Calculated properties

## Si5GeN8 (I-4), In substituting for Si (site 2 of 2), 10% In
mBJ results
net spin moment of the cell: 1 μB
largest spin moment on one atom: 0.115 μB

## GeSb2Te4 (R-3m, rhombohedral), neutral Te antisite on the Ge site (Te_Ge), simulation box of 28 atoms
r²SCAN results
remark: doubtful: the average over energy may be far from the value at the Fermi level itself, and can even change the other way
density of states within about 0.4 eV of the Fermi level: 0.453 states/eV per atom

## tetragonal BaWO4, (0 0 1) facet, 6.5 Å thick film
rSCAN results
remark: doubtful: it includes the strain energy of another functional's geometry
surface energy: 0.4 J/m²

## TiAs (P63/mmc, hexagonal), (11-20) facet, 3.6 Å thick film
r2SCAN+rVV10 results
remark: doubtful: it includes the strain energy of another functional's geometry
surface energy: 1.1 J/m²

## corundum-type Rh2O3, (0001) facet, 9.2 Å thick film
GGA-PBEsol results
electron affinity: 4.6 eV

## beta-MoGe2, neutral Ge vacancy (V_Ge), Ge-rich case, periodic cell with 27 atoms
AM05 results
remark: doubtful: it includes the strain energy of another functional's geometry
formation energy: 2.4 eV

## NiS (P-3m1, trigonal), Se on the S site (Se_S), site fraction 1/18
r²SCAN results
remark: doubtful: it includes the strain energy of another functional's geometry
substitution energy: 0.3 eV

## AlBN2 (R3m, rhombohedral)
GGA-PBEsol results
volume: 8 Å³ per atom